Calculated properties

Si hopping along Si³⁺-Si³⁺-O at a Si(001)/SiO2 interface, model B (entry 1: Si-Si 2.26 Å, Si-O-Si 123°) at -0.1% strain by PET-MAD (a learned potential) → ΔEf referenced to the same atom in the Si crystal 4.05 eV, net energy change on hopping -0.162 eV